Simulation summary

Q: What does GGA-PBEsol give for CuGaS2 (space group P3m1) (under biaxial strain of +1% in the (0001) plane)?
A: The density of states N(E) averaged over approximately E_F ± 0.2 eV is 0.130 states/eV per atom, the strain energy per atom is 1.679 meV per atom and the average in-plane stress (tensile positive) is 1.469 GPa.

Q: What does GGA-PBE give for VMoS2Se2 (space group P-6m2)?
A: The density of states N(E) averaged over approximately E_F ± 0.2 eV is 0.184 states/eV per atom, the spin polarisation in the vicinity of the Fermi level is -9.73 % and the highest spin moment of any atom is 1.145 μ_B.